Computed values

When Al₂TeO₆ (space group P4₂/mnm, tetragonal) is calculated with r2SCAN+rVV10, the interband spacing to the next-higher band at the electron band edge is 0.84 eV, the smallest separation ΔE_min to the next band for near-edge hole states is 0.52 eV, the lowest hole effective mass in any crystal direction is 1.23 m_0, the highest hole effective mass in any crystal direction is 1.74 m_0, the magnitude of the exchange splitting of the valence band edge is 0.00 eV and the vertical energy spacing from the valence band edge to the next band below is 0.85 eV.
We ran HSE06+D3 on NaAs₄S₆Br (space group C2/m, monoclinic) and found that its theoretical band gap Eg is 2.2 eV.
We ran r2SCAN+rVV10 on Mg₂S₂Cl₃ (space group P1̄, triclinic) and found that its self-trapped hole (STH) binding energy is 0.79 eV and its ε_STH − ε_VBM is 1.62 eV.
We ran r²SCAN on the W-Al compound W₃Al (space group Pm3̄n, cubic) and found that its formation energy from the elements is -0.1 eV per atom.
When aluminum vanadium oxide (Al₃VO₆) (space group Pc, monoclinic) is calculated with r2SCAN+U, the formation energy from the elements is -3.1 eV per atom.
We ran r2SCAN+U on Li₂Mg₆HfW₃O₁₈ (space group P3, trigonal) and found that its net spin moment is 0.0 μB per atom.
When the (111) face of Li-Pd-Sn compound Li₂PdSn (space group F4̄3m, cubic) is calculated with RPBE, the RPBE adsorption energy of H is -0.23 eV.
When ordered LaCuSe₁.₅S₀.₅ (space group P2₁, monoclinic) is calculated with r²SCAN, the bulk modulus B0 is 65 GPa.
When the Ti-Ru-Os-Al compound Ti₆Ru₆OsAl (space group R3̄m, rhombohedral) is calculated with r²SCAN, the formation energy from the elements is -0.9 eV per atom.
When titanium molybdenum cobalt silicide (TiMoCo₂Si₂) (space group Pmn2₁, orthorhombic) is calculated with r²SCAN, the net spin moment is 0.0 μB per atom.
We ran r²SCAN on Cd₄Be₃Si₃O₁₂Se (space group P4̄3n, cubic) and found that its formation energy from the elements is -2.4 eV per atom.
We ran the study of doping limits (r2SCAN+rVV10, against HSE06's band edges) on magnesium indium telluride (MgIn₂Te₄) (space group I4̄, tetragonal) and found that its p-type doping limit relative to the valence band maximum is 0.80 eV, its n-type Fermi-level pinning position below the conduction band edge is 0.44 eV and its lower of the n-type and p-type doping limits is 0.44 eV.
When Ta₄SiC₃ (space group P6₃/mmc, hexagonal) is calculated with r²SCAN, the bulk modulus B0 is 280 GPa.
When barium yttrium scandium telluride (BaYScTe₄) (space group Pnma, orthorhombic) is calculated with r²SCAN, the V/N is 34 Å3/atom.
When barium mercury selenide (Ba₂HgSe₂) (space group P4/nmm, tetragonal) is calculated with HSE, the theoretical direct gap Eg^dir is 1.67 eV and the theoretical energy gap including spin-orbit interaction is 0.64 eV.
We ran r2SCAN+U on gallium vanadium oxide (GaVO₄) (space group P1̄, triclinic) and found that its formation energy from the elements is -2.3 eV per atom.
We ran r²SCAN on the (101) surface of AgCu15InB15S32 (space group P-4) and found that its surface energy γ is 0.4 J/m2.
We ran r2SCAN+rVV10 on ordered Li₂Hg₀.₅Cd₀.₅SnS₄ (space group P1, triclinic) and found that its formation energy with respect to competing phases is 39 meV atom⁻¹.
We ran r²SCAN on the (100) face of rutile TiO₂ (space group P4₂/mnm, tetragonal) and found that its energy of adsorption of NH₃ (r²SCAN meta-GGA) is -1.19 eV.
We ran G0W0 with the Wannier-Mott model (from r2SCAN) on indium aluminum arsenide (InAl₂As₃) (space group Cc, monoclinic) (remark: with the binding by the Wannier-Mott model) and found that its theoretical G0W0+BSE optical gap is 2.24 eV.
When potassium beryllium iodide (KBe₆I₁₃) (space group R3̄, rhombohedral) is calculated with r2SCAN+rVV10, the D_calc is 4.45 g/cm3, the formation energy with respect to competing phases is 84 meV atom⁻¹ and the cohesion energy is 2.83 eV per atom.
We ran r²SCAN on Tc3Co (space group Pmmn) and found that its D_calc is 11.10 g/cm3, its formation energy with respect to competing phases is 13 meV atom⁻¹, its cohesion energy is 5.87 eV per atom and its density of states at the Fermi level is 0.78 per eV per atom.
When In₅P₈S₅ (space group C2, monoclinic) is calculated with DD-RSH-CAM with spin-orbit coupling, the theoretical Eg^dir − Eg (DD-RSH-CAM) is 0.02 eV.
We ran r²SCAN on the (100) face of Si₁₅C₁₇ (space group P4̄2m, tetragonal) (remark: may be polar) and found that its surface energy γ is 3.5 J/m2.
When interstitial N in Sr-La-Al compound Sr₃LaAl₈ (space group Pmm2, orthorhombic) is calculated with r²SCAN, the binding energy Eb of one inserted N atom is 1.94 eV, the volume change on inserting one N atom is 8.0 Å³ and the change in total magnetic moment of the cell on adding one N atom is -1 μ_B.
When ScTa12As8S8 (space group R3m) is calculated with r²SCAN, the theoretical band gap Eg is 0.0 eV.
When HgInAsSe (space group R3m, rhombohedral) is calculated with r2SCAN+rVV10, the D_calc is 6.82 g/cm3, the formation energy with respect to competing phases is 24 meV atom⁻¹ and the cohesion energy is 2.59 eV per atom.
We ran r²SCAN on BaTiW₂₉Al₄Ge₂B₃₂ (space group Cm, monoclinic) and found that its shear modulus is 139 GPa and its Young modulus is 341 GPa.
We ran HSEsol on Pb₁₆PdZr₃Ti₁₂O₄₈ (space group P4mm, tetragonal) and found that its net spin moment is 0.0 μB per atom.
We ran r²SCAN on Sc3Ta2InB8Sb (space group P3m1) and found that its net spin moment is 0.0 μB per atom.
We ran r²SCAN on V3TcMn2 (space group Cmmm) and found that its average energy of a set of vacancies is 2.87 eV.
When CsTi3O6 (space group Immm) is calculated with r²SCAN, the shear modulus is 31 GPa and the Young modulus is 82 GPa.